Simulation summary

Formula, Symmetry, Case, Method, Result
GdIr2Ga2, I4/mmm, -, MACE-MPA-0 (machine-learned potential), lowest Γ-point phonon frequency excluding acoustic modes (imaginary reported as negative) 67.51 cm⁻¹
Ti2InS, R3m, -, DFT (PBEsol), lowest Γ-point phonon frequency excluding acoustic modes (imaginary reported as negative) 90.03 cm⁻¹; ρph(300 K) in the ab plane 25.67 uOhm cm; e-ph resistivity at 300 K (I ∥ c) 79.47 uOhm cm; λ 0.280; electron MFP at 300 K 4.987 nm
Ta4AlW5, P4/mmm, -0.5% biaxial strain in the (001) plane, r2SCAN meta-GGA, lowest Γ-point phonon frequency excluding acoustic modes (imaginary reported as negative) 44.89 cm⁻¹
intermetallic NbAu2, "Immm, #71", -, PET-MAD-S 1.6 (machine-learned potential), lowest Γ-point phonon frequency excluding acoustic modes (imaginary reported as negative) 96.11 cm⁻¹